Nb2TiSiC4 (space group P3m1) (+1.5% shear strain between [1-100] and [0001]) was studied in DFT-r2SCAN, where its average nearest-neighbour interatomic distance equals 1.996 angstrom, its minimum distance from Nb to its nearest neighbors equals 2.060 angstrom and its longest Nb bond length in the first coordination shell equals 2.087 angstrom.